[PET-OMat-S (machine-learned potential)] NiRh₂Fe (P6̄m2), (112̄0) slab, 5.2 Å film: surface energy = 2.31 J/m²
[DFT (PBE)] PtPd, (100) film, about 9 Å thick ({111} on the underlying cubic axes), with Co for the outermost Pd: net moment = 0.82 μB per atom